| Crystal | System | Functional | Remark | Ionisation energy (face near the dopants) [eV] | Ionisation energy (far face) [eV] | Electron affinity (face near the dopants) [eV] | Electron affinity (far face) [eV] | Theoretical band gap (counting any surface states) [eV] |
|---|---|---|---|---|---|---|---|---|
| substrate-free Hf0.5Zr0.5O2 film 6 cation layers thick, cut parallel to the (001) plane of the antipolar Pbca crystal | indexed on a 10.0 × 5.2 × 5.1 Å cell, Hf and Zr in alternate planes, bare, doped with 2 N for O and 1 O vacancy per 53 Å² cell, dopants in the outermost cation layer | one-shot HSE06 on r2SCAN+rVV10 orbitals and geometries | not checked against measurements; includes a lasting rearrangement of the host; the k-mesh can miss a band edge | 7.34 | 7.05 | 3.01 | 2.71 | 4.3 |